DFT results

Crystal & Symmetry & Theory & Volume [Å³/atom] \\
\hline
tetragonal CoCuMgNiSe4 & #129 & r2SCAN+rVV10 & 17.4 \\
tetragonal IrOsTi3 & #123 & r2SCAN & 15.0 \\